Computed values

crystal  space group  functional  enthalpy of formation [eV/atom]  experiment
HfV$_5$O$_{14}$  Pca2$_1$  r2SCAN+U  -2.58  -
NaNd$_2$FeO$_6$  P2$_1$/c  r2SCAN+U  -2.61  -
La$_2$Pd$_3$Hg$_5$  Ibam  r2SCAN  -0.53  -
SrGe$_6$N$_8$  Imm2  r2SCAN  -0.33  -
Rb2Nb40Sb11Te4I2  Imm2  PBEsol  -0.38  -
PdPbSn  Cmce  r2SCAN  -0.26  -
LiNiCuZnSb$_2$  I2$_1$2$_1$2$_1$  r2SCAN  -0.27  -
Y$_2$Zr$_2$O$_7$  Ama2  HSE06  -3.65  Y2Zr2O7 (Fm-3m): formation enthalpy -985.18 kcal/mol (298 K)
KIr$_2$Sb$_2$  P4/nmm  r2SCAN+rVV10  -0.20  -
Cr$_2$ZrTe$_4$  P2$_1$/m  r2SCAN+rVV10  -0.67  -
Sr$_{14}$Ni$_7$O$_{27}$  Immm  r2SCAN  -2.23  -
half-Heusler ZrCoBi  -  r2SCAN  -0.42  -
EuTiW$_{17}$S$_{35}$  P3m1  r2SCAN+rVV10  -0.94  -
NbAs  P$\bar{6}$m2  r2SCAN  -0.79  -
TiGeO$_4$  P2/c  r2SCAN  -2.54  -
Na$_2$PdS  Cmcm  HSE06  -0.88  -
SnGeF4  P212121  r2SCAN+rVV10  -2.29  -
MnIn23As8Se23Br  Cm  r2SCAN+rVV10  -0.56  -
Ni4GeAs  Pmn21  r2SCAN  -0.22  -
CoBe$_3$Zn$_2$  R$\bar{3}$m  r2SCAN  -0.09  -
Be$_2$AuAlTe$_4$  I$\bar{4}$2m  HSE06+D3  -0.34  -
Tc$_3$P  C2/m  r2SCAN  -0.35  -
BaNiC$_2$  P4/mmm  r2SCAN+rVV10  -0.10  -
CrZr2VN4  Cm  r2SCAN  -1.46  -
NaCr4Tc(CO)20(C2HNF2)3(CN)F2  P1  r2SCAN+rVV10  -0.75  -
PbHf$_7$O$_{15}$  P2$_1$  r2SCAN  -3.54  -
K$_6$MgI$_8$  Fm$\bar{3}$m  r2SCAN+rVV10  -1.58  -
eta-Nb$_3$Cr$_3$C  -  r2SCAN  -0.11  -
CaHf8Sn7S24  Pm  r2SCAN+rVV10  -1.39  -
In$_4$SnSe$_4$  I$\bar{4}$  r2SCAN+rVV10  -0.52  -
CsYSc4Zr2N8  P21/m  r2SCAN  -1.84  -
Mg$_2$ZnN$_2$  Ibca  r2SCAN  -0.65  -